{"compound": "Mg8Sb3AsN2", "space_group": "Amm2", "method": "PBEsol", "near-Fermi-level density of states (DOS, window half-width ≈ 0.4 eV) [states/eV per atom]": 0.394, "energy of mixing ΔE_mix (reference states: Mg4Sb2N and Mg4As2N, both in space group I4/mmm) [meV/atom]": 10.88}
{"compound": "Hf2Pd", "space_group": "Fd-3m", "system": "neutral Pd monovacancy, 24-atom host supercell, Pd-rich regime", "method": "optB86b-vdW", "remark": "doubtful: it includes the strain energy of another functional's geometry", "defect formation enthalpy ΔH_f [eV]": 2.90}
{"compound": "BaCa3Sb2O", "space_group": "I4mm", "method": "PBEsol", "average electron effective mass [m_0]": 0.16}
{"compound": "BaPtPd2Ga4", "space_group": "R-3m", "method": "HSE06", "near-Fermi-level density of states (DOS, window half-width ≈ 0.4 eV) [states/eV per atom]": 0.292}